Calculated properties

At the PET-OMat-S (machine-learned potential) level, Co5Ni2Si2Ge2 [P3m1] shows an energy of formation of -0.28 eV/atom. According to r²SCAN, Ti5Ga [Cmmm] has an energy of formation of -0.21 eV/atom. According to LDA, PbSnZn2Te4 [P3m1] has an energy of formation of -0.19 eV/atom. According to PBEsol, Cu3CoPtNi [P4mm] has an energy of formation of 0.08 eV/atom. At the PET-OMAD-S (machine-learned potential) level, Pd5Cu [P4/mmm] shows an energy of formation of -0.04 eV/atom. At the HSE06 level, CoSCl [C2/m] (remark: doubtful: it includes the strain energy of another functional's geometry) shows an energy of formation of -0.68 eV/atom. According to BLYP, strontium metaniobate [P-31m] has an energy of formation of -3.02 eV/atom. At the r²SCAN level, MgLu2SiSe6 [R-3] shows an energy of formation of -1.30 eV/atom. At the PET-OMat-S (machine-learned potential) level, SiCP2 [P21] shows an energy of formation of 0.42 eV/atom. According to PBEsol, Sc2In3YSb6 [P3m1] has an energy of formation of -0.41 eV/atom. At the r²SCAN+rVV10 level, Sc2Ni2Ge3 [Cmcm] (remark: doubtful: it includes the strain energy of another functional's geometry) shows an energy of formation of -0.74 eV/atom. At the r²SCAN level, Mg3RuPd2Si3 [P-62m] shows an energy of formation of -0.49 eV/atom. At the LDA level, FeNbO3 [R-3c] (remark: doubtful: it includes the strain energy of another functional's geometry) shows an energy of formation of -2.10 eV/atom. According to HSE06, BaRu2SbP [I4mm] has an energy of formation of -0.84 eV/atom. According to r²SCAN, defect chalcopyrite HgIn2Te4 [I-4] has an energy of formation of -0.41 eV/atom. At the r²SCAN level, Mg2Pt5P2 [P4/mmm] shows an energy of formation of -0.74 eV/atom. At the r²SCAN level, Zr4Rh4Sb3As [P-43m] shows an energy of formation of -1.13 eV/atom. At the PET-OMat-S (machine-learned potential) level, MnFe2Pt2Pd [P4/mmm] shows an energy of formation of -0.21 eV/atom. According to LAK, IrCo3Ag3Cu [P-4m2] (remark: doubtful: it includes the strain energy of another functional's geometry) has an energy of formation of 0.46 eV/atom. According to HSE06, Ba2SrCl6 [P-62m] has an energy of formation of -2.70 eV/atom. According to r²SCAN, CrPt9Ag2 [P4/mmm] (ferromagnetically ordered) (remark: doubtful) has an energy of formation of -0.11 eV/atom. According to MACE-MPA-0 (machine-learned potential), PdNi7Si8 [Cm] has an energy of formation of -0.50 eV/atom. At the PBEsol level, Ta2CrOs [P4/mmm] shows an energy of formation of -0.26 eV/atom. At the r²SCAN+D3(BJ) level, Na2ZnBr4 [Cmmm] (remark: doubtful: it includes the strain energy of another functional's geometry) shows an energy of formation of -1.60 eV/atom. According to PBEsol, In6NPAs4 [Pm] has an energy of formation of -0.09 eV/atom. At the r²SCAN level, Zn7S2Te5 [R3m] shows an energy of formation of -0.62 eV/atom. According to HSE06, Al2GaP2As [I4mm] (remark: doubtful: it includes the strain energy of another functional's geometry) has an energy of formation of -0.21 eV/atom. At the HSE06 level, Sr2CaMgCu4Sb4 [C2/m] (remark: doubtful: it includes the strain energy of another functional's geometry) shows an energy of formation of -0.69 eV/atom. According to MACE-MPA-0 (machine-learned potential), Hf2CrZn [P4/mmm] has an energy of formation of -0.07 eV/atom. At the HSE06 level, CuCo2Al3 [I4/mmm] shows an energy of formation of -0.32 eV/atom. At the PBEsol level, AgCu2AsTe4 [I-42m] shows an energy of formation of 0.01 eV/atom. According to PBEsol, Fr3CuAg2P2 [C2/m] has an energy of formation of -0.25 eV/atom.